Computed values

Q: What does r2SCAN+rVV10 give for Clᵢ in ordered Hg₀.₂₅Cd₀.₇₅Te [I-42m] (remark: may include the filling of a band)?
A: The single-atom chlorine binding energy in the host is -0.38 eV.

Q: What does r2SCAN meta-GGA give for the (100) surface plane of palladium(II) selenide (PdSe) [P4₂/m]?
A: The WF is 5.31 eV.

Q: What does r2SCAN meta-GGA give for the (001) surface plane of Sr₂PbN₂ (strontium lead nitride) [P4₂/mbc]?
A: The E_surf is 0.42 J m-2.

Q: What does r2SCAN meta-GGA give for ZnBeTe₂ (zinc beryllium telluride) [I-42d]?
A: The r2SCAN-calculated ε_inf is 7.38.

Q: What does r2SCAN+U, scaled to measurement give for Ca₄GaNbO₈ (calcium gallium niobium oxide) [P2₁/c]?
A: The Mn²⁺ emission energy (r2SCAN+U) is 1.86 eV.

Q: What does r2SCAN meta-GGA give for Ta₄Nb₂Fe₇ intermetallic [R-3m]?
A: The total magnetic moment per atom is 0.00 μB per atom.

Task: estimate the r2SCAN meta-GGA result for F₂LuO₂Y(01-18) [R3m].
Answer: E_surf 0.93 J m-2

Q: What does the study of a defect (r2SCAN+rVV10, against HSE06's band edges) give for P_S in AgGaSTe [Cc]?
A: The E_f(defect) at EF = (EV + EC)/2 for the most favorable chemical potentials is 0.54 eV.